DFT results

We ran PBEsol on Mg₄Ta₂O₉ (P6₃/m) and found that its ΔEf is -2.82 eV atom⁻¹. We ran PET-OMAD-S (machine-learned potential) on BaCaLa2Au (P4/mmm) and found that its bulk modulus B0 is 37 GPa. We ran DD-RSH-CAM on Na₂CdSe₂ (P3m1) (on the lattice of Na2CdS2) and found that its calculated bandgap energy is 2.08 eV. We ran HSE06 on Ti₂BiSb₃ (Fmm2) and found that its calculated bandgap energy is 0.00 eV.